Formula & Symmetry & Functional & Crystal density [g/cc] & Mean NN distance [Å] & Lattice parameter a [Å] & Cell length c [Å] & Average Ga-site bond length (4 nearest neighbors) [Å] \\
\hline
ordered Ga$_{0.5}$Al$_{0.5}$P$_{0.25}$As$_{0.75}$ & R3m & r2SCAN & 4.203 & 2.417 & 3.973 & 38.95 & 2.423 \\